Simulation summary

a-In2O3 with interstitial H, S7 (180-atom structural model) / r2SCAN + transition-state theory (remark: a learned potential made the glass; the activation energy is too high, to judge by measurements) / Arrhenius activation energy of the defect diffusivity (q = +1, 100–400 °C): 1.34 eV / log10 of the diffusion pre-exponential factor D0 in cm²/s, charge state +1, 100 to 400 °C: -2.0
MoCl5 adsorbate on F-modified α-cristobalite SiO2(101) (F: 4.9 nm⁻²), molecularly adsorbed at 0.61 per nm² / r2SCAN+rVV10 / surface distortion energy: 0.02 eV / E_def(adsorbate): 0.09 eV / interaction energy (E_int) of the distorted fragments, adsorbate and surface: -0.62 eV / nonlocal dispersion component of E_ads: -0.37 eV / change in zero-point energy upon adsorption: 0.02 eV / highest harmonic wavenumber of the adsorbate: 465 cm⁻¹
a-HfO2 with 6.7 F/nm², ligand transfer F* + B(CH3)3 → CH3* + BF(CH3)2, which hands CH3 to a top Hf atom (originally bonded to 5 F and 1 O), cell area 1.19 nm² / transition-state theory on RPBE//r2SCAN+rVV10 (remark: r2SCAN+rVV10 missed its lab check on barriers; a lower path may exist; one patch of a glass that a learned potential made; the surface is metastable, as it has a lower form) / log10 of the gas-surface reaction rate per open site in s⁻¹ at 1 Torr and 150 °C, gas phase as the initial state: -14.7 / log10 of the gas-surface reaction rate per open site in s⁻¹ at 1 Torr and 250 °C, gas phase as the initial state: -11.9 / log10 of the gas-surface reaction rate per open site in s⁻¹ at 1 Torr and 350 °C, gas phase as the initial state: -10.0
hydroxylated h-La2O3(0001) with 10.0 OH nm⁻², surface O atom (bonded to 2 H and 2 La; donating 2 H bonds to O; 0.3 Å above the adsorbate-free surface's top heavy atom) beside intact adsorbed hexafluoroacetylacetone (enol), at a coverage of 0.83/nm² / PBEsol ΔSCF on r2SCAN+rVV10 geometries (remark: its lab check passed, but had no case like this; one of several forms of this termination; the surface is metastable, as it has a lower form; a bond of the surface opens; a little less sure, as it converged slowly) / binding energy Eb of the oxygen 1s level with respect to the vacuum level of the surface without adsorbates (calibrated to one measured line): 536.42 eV